Computed values

Compound & Case & Theory & Remark & Result \\
\hline
cleavage of adsorbed SiClF$_2$ into adsorbed SiClF and one F adatom on the Si-terminated (021) face of TiSi$_2$ in the C49 structure (lattice constants ordered a < c < b) & - & optB88-vdW//rev-vdW-DF2 & the same calculation in rev-vdW-DF2 missed its lab check & E$_{TS}$ − E$_{IS}$, with the adsorbed reactant as initial state 0.70 eV \\
Ni diffusion within the Σ5 symmetric tilt grain boundary with (310) boundary plane and [001] tilt axis in fcc Al & - & DFT-PBEsol & the same calculation in r2SCAN missed its lab check & energy of substitutional Ni relative to the lowest-energy Ni configuration there 0.46 eV; relative energy of the substitutional Ni–vacancy pair on Al sites, referenced to the most stable Ni state there 0.72 eV; energy penalty for Ni as an interstitial or interstitialcy relative to its most stable state there 0.00 eV \\
non-crystalline Al$_2$O$_3$ layer over a non-crystalline Si$_3$N$_4$ underlayer & Al atom (bonded to 4 O at 1.69 to 1.82 Å; 1.2 Å into the amorphous Al2O3 from the interface) in a stack & HSE06 ΔSCF & atoms' shifts narrowly missed their lab check; one small model of the interface; the frozen core made Al's shifts 12% off in test molecules & core-level shift (CLS) of Al 2p from its mean binding energy at interior sites of the amorphous Al$_2$O$_3$ -0.98 eV \\
bare Cu(100) substrate & ordered monolayer of the phosphonic acid C4H11O3P (R-PO(OH)2 → RPO3* + H2, R = butyl), areal density 3.94 nm⁻², 1-molecule supercell & optB88-vdW on rev-vdW-DF2 geometries & not checked against measurements & energy change per molecule on reaction of the gas with the uncoated surface (negative if energy is released) -1.82 eV \\
aqueous species SbF$_2$(OH)$_3$²⁻ & roughly square pyramidal, singlet & ωB97M-V/SMD//B3LYP-D4 with no outer waters & - & intrinsic atomic orbital partial charge on antimony 1.55 e; IAO charge per coordinated F (avg.) -0.83 e; mean IAO partial charge on the OH ligands -0.63 e; charge of the most positive hydrogen atom in the intrinsic atomic orbital basis 0.375 e \\
bare Si(100), with buckled dimers (p(2×2)) & O atom (bonded to C, and to Si of the surface; O-C 1.20 Å, O-surface Si 1.95 Å) of intact adsorbed Mo(CO)6, coverage 0.85 per nm² & r2SCAN on r2SCAN+rVV10 geometries & at best metastable, as a reacted form is lower; less sure, as electrons probably drifted into a level that the hole pulls down & Bader charge on core-ionised O, counting the hole's positive charge -0.84 e; change in adsorbate Bader electron population from the ground state to the core-hole state (overestimates electron transfer) 0.22 \\
InGaZnO$_4$ in a low-density amorphous state at 5.24 g/cm³ & O atom (bonded to 2 Ga and 1 Zn at 1.82 to 2.00 Å), pristine structure from quench run 6 & DFT-r2SCAN & such values missed their lab check; a learned potential made the glass; the sign means little, as η is near 1 & ¹⁷O C_Q 4.43 MHz; asymmetry parameter η of the electric field gradient tensor 0.92 \\
the gas-phase dissociative ionization e⁻ + MoO2Cl(OEt) → MoO2(OEt) + Cl⁺ + 2 e⁻ & - & PBE0-D3(BJ)//ωB97X-D3(BJ) & not checked against measurements & 0 K thermochemical threshold energy 17.26 eV \\
(100)-oriented Si$_{0.5}$Ge$_{0.5}$ in the 2×1 dimer reconstruction with one chemisorbed H at every dimer atom & Al atom (in C4H10Al; bonded to 2 C, and to Ge of the surface) of reacted AlEt3 (split into C4H10Al (on Ge) and C2H5 (on Si)), θ = 0.82 nm⁻² & PBEsol ΔSCF on r2SCAN+rVV10 geometries & its lab check passed, but had no case like this; one random arrangement of the alloy; its calibration, in a metal, may not carry over; other products may be lower & Al 2p3/2 BE (vs. E$_{vac}$ of the adsorbate-free surface, one-point calibration to experiment) 77.84 eV \\
gaseous SnMe3(OAc) & name: (acetato)trimethyltin & r2SCAN-D4//ωB97X-D3(BJ) & not checked against measurements; the ion is at best metastable & AEA with rearrangement upon electron attachment 0.08 eV; vertical detachment energy of the rearranged anion 1.82 eV \\
fragmentation of surface-bound Mo(NH)F$_6$ into surface-bound MoF$_6$ and NH on the (001) face of beta-Mo$_2$N terminated by molybdenum and nitrogen & - & r2SCAN+rVV10//rev-vdW-DF2 & this method puts whole depositions too far uphill; may include the slab's own magnetism & reaction energy with each species adsorbed separately -1.22 eV \\
sapphire (alumina) & Ga$_\text{Al}$–V$_\text{O}$ complex, charge +2, atom: O with 1 Ga at 1.89 Å and 3 Al at 1.90 to 2.00 Å, 1.9 Å from the defect & PBEsol ΔSCF on r2SCAN geometries & such values missed their lab check & O 1s core-level shift relative to the perfect crystal 1.08 eV \\